We ran r2SCAN+rVV10 on 1T-HfTe2 (space group P-3m1) and found that its Re ε$_r$ at 633 nm wavelength is -4.5 and its ε″(633 nm) is 15.